{"compound": "CaIn", "space_group": "I4/mmm", "system": "r2SCAN structure", "method": "LAK", "areal ballistic conductance for transport normal to the (001) plane [×10¹⁵ S/m²]": 0.504, "areal ballistic conductance for transport normal to the (100) plane [×10¹⁵ S/m²]": 0.217, "areal ballistic conductance for transport normal to the (110) plane [×10¹⁵ S/m²]": 0.234, "areal ballistic conductance for transport normal to the (101) plane [×10¹⁵ S/m²]": 0.414, "areal ballistic conductance for transport normal to the (111) plane [×10¹⁵ S/m²]": 0.373}
{"compound": "C15 Al2Sc", "method": "hybrid DFT (HSE06)", "remark": "not checked against measurements", "areal ballistic conductance for transport normal to the (001) plane [×10¹⁵ S/m²]": 0.519, "areal ballistic conductance for transport normal to the (110) plane [×10¹⁵ S/m²]": 0.537, "areal ballistic conductance for transport normal to the (111) plane [×10¹⁵ S/m²]": 0.535, "orientation-averaged ballistic conductance per unit area [×10¹⁵ S/m²]": 0.535}
{"compound": "MnP-type MoAs", "system": "r2SCAN structure, axes b < a < c", "method": "DFT (PBEsol)", "areal ballistic conductance for transport normal to the (111) plane [×10¹⁵ S/m²]": 0.428}
{"compound": "AlB2-type NbB2", "space_group": "P6/mmm", "method": "DFT (PBEsol)", "remark": "not checked against measurements", "areal ballistic conductance for transport normal to the (0001) plane [×10¹⁵ S/m²]": 1.27, "areal ballistic conductance for transport normal to the (10-10) plane [×10¹⁵ S/m²]": 1.23, "areal ballistic conductance for transport normal to the (11-20) plane [×10¹⁵ S/m²]": 1.24, "areal ballistic conductance for transport normal to the (10-11) plane [×10¹⁵ S/m²]": 1.24, "orientation-averaged ballistic conductance per unit area [×10¹⁵ S/m²]": 1.24}